Calculated properties

r2SCAN+SOC gives the point defect $\mathrm{Cd_{In}}$ in Mg$_{6}$PtIn$_{2}$ intermetallic (No. 157) (site fraction 1/12) (remark: doubtful: it includes the strain energy of another functional's geometry) a ΔE$_{sub}$ of 0.20 eV.
DFT (PBEsol) predicts that Pb substituting for In in InS (Pnnm) (1 in 16) (remark: doubtful) has a ΔE$_{sub}$ of 0.73 eV.
SevenNet-l3i5 (machine-learned potential) predicts that Cl substituting for O (next to 1 Bi) in La6BiO12 (R-3) (1 in 24) has a ΔE$_{sub}$ of 0.12 eV.
hybrid DFT (HSE06) predicts that Si substituting for Ge (site 3 of 3) in ZrCo6Ge6 (Immm) (1 in 12) (remark: doubtful: it includes the strain energy of another functional's geometry) has a ΔE$_{sub}$ of -0.63 eV.
DFT (PBEsol) gives the point defect $\mathrm{Ge_{Sn}}$ (site 4 of 4) in Ag$_{9}$Cu$_{3}$Sn$_{4}$ intermetallic (No. 6) (site fraction 1/8) a ΔE$_{sub}$ of 0.42 eV.
mBEEF gives the point defect $\mathrm{Si_{B}}$ in In$_{2}$AlBSb$_{4}$ (No. 25) (site fraction 1/4) (remark: doubtful: it includes the strain energy of another functional's geometry) a ΔE$_{sub}$ of -0.91 eV.
DFT (r2SCAN) gives Cd substituting for Ag in MoPd9Ag2 (P4/mmm) (1 in 4) a ΔE$_{sub}$ of -1.04 eV.
DFT (PBEsol) predicts that Pb substituting for Al in IrCuAl2 (Fm-3m) (1 in 16) (remark: doubtful) has a ΔE$_{sub}$ of 3.24 eV.
r2SCAN+D3(BJ) gives the point defect $\mathrm{Sb_{Se}}$ (3-fold site) in As$_{2}$SSe$_{2}$ (No. 12) (site fraction 1/12) a ΔE$_{sub}$ of 1.07 eV.
r2SCAN+D3(BJ)+SOC gives the point defect $\mathrm{Zr_{Ta}}$ in tantalum arsenide TaAs (No. 109) (site fraction 1/18) (remark: doubtful) a ΔE$_{sub}$ of -1.04 eV.
DFT (PBEsol) predicts that the point defect $\mathrm{Bi_{Te}}$ (site 6 of 6) in beryllium mercury zinc telluride Be$_{2}$HgZn$_{3}$Te$_{6}$ (No. 8) (site fraction 1/18) has a ΔE$_{sub}$ of 1.82 eV.
MS0 predicts that the point defect $\mathrm{In_{Pb}}$ in lead sulfide PbS (No. 194) (site fraction 1/18) (remark: doubtful: it includes the strain energy of another functional's geometry) has a ΔE$_{sub}$ of 0.55 eV.